Computed values

ωB97M-V/C-PCM//B3LYP-D4 with no outer waters predicts that the aqueous conversion of [TaO(OH)3(H2O)2] and C3H6O3 into [Ta(C3H4O3)(OH)3(H2O)] with elimination of 2 H2O (ligand, in any protonation state: L-lactate) (remark: not checked against measurements, and ωB97M-V/SMD's mean absolute error on binding constants is 8.1 log units) has a log10 of the equilibrium constant at 25 °C of 10.9.